compound, case, functional, remark, result
hydroxylated alpha-Al₂O₃ (0001) carrying 15.3 × 10¹⁴ bridging OH/cm², "band of the O-H stretch of hydrogen-bonded OH bonded to two Al (one mode per cell) at the reacting site after the step O-H* + SiCl4 → O-SiCl3* + HCl, 1.4 nm² cell", r2SCAN+rVV10, not checked against measurements; the product may have lower forms, "infrared intensity I⊥ (per cell, field perpendicular to the surface plane) 130 km/mol"
amorphous In-Ga-Zn oxide (In:Ga:Zn = 2:1:3), "In atom (bonded to 5 O; to 6 O without the defect; 2.51 Å from the defect) at an O vacancy holding one H (charge +1; as H on metal; the missing O was bonded to 1 In and 2 Zn; nearest metals Zn at 2.0 Å, Zn at 2.2 Å, In at 2.5 Å, Zn at 3.0 Å and In at 3.1 Å)", LAK on r2SCAN geometries, "such values missed their lab check, which had only other elements; a learned potential made the glass", C_Q (e²qQ/h) of ¹¹⁵In -362 MHz